{"compound": "CoAl", "space_group": "Pm-3m", "system": "free-standing 1.2 nm thick (110) film, 6 atomic layers, with 8.9 O atoms/nm² adsorbed in an ordered layer on the top face", "method": "r²SCAN on rescaled PBEsol geometries", "remark": "this method missed its lab check on elements' work functions", "WF (avg. of top and bottom faces) [eV]": 5.40}
{"compound": "MoP", "space_group": "P-6m2", "system": "free-standing 1.75 nm thick (0001) film, 11 atomic layers, both faces Mo-terminated, with 5.5 N atoms/nm² adsorbed in an ordered layer on the top face", "method": "RPBE on rescaled r²SCAN geometries", "remark": "this method missed its lab check on elements' work functions", "WF (avg. of top and bottom faces) [eV]": 4.29}
{"compound": "single rhodium atom on free-standing graphene with a V6 hexavacancy (one ring)", "system": "adatom binding site, substrate supercell of 66 atoms", "method": "r²SCAN+rVV10", "E_vac − E_F on the atom's side [eV]": 4.89}
{"compound": "an adlayer of TiCp on Si-terminated C49-TiSi2(021) (axes a < c < b)", "system": "1.9 nm² cell", "method": "rev-vdW-DF2", "Φ(θ = 0.5 nm⁻²) [eV]": 4.65, "mean net charge per adsorbate from Bader analysis, coverage 0.5 per nm² [e]": 0.81, "Φ(θ = 1.1 nm⁻²) [eV]": 4.46, "mean net charge per adsorbate from Bader analysis, coverage 1.1 per nm² [e]": 0.78, "Φ(θ = 1.6 nm⁻²) [eV]": 4.32, "mean net charge per adsorbate from Bader analysis, coverage 1.6 per nm² [e]": 0.76}